Simulation summary

PET-MAD-S 1.6 (machine-learned potential) predicts that orthorhombic Au3Se2TaTe2 [Cmm2] has an E_f of -0.34 eV/atom.
r²SCAN+D3(BJ) predicts that Hg3As2Cl2 [P-1] has an average electron effective mass of 0.30 mₑ.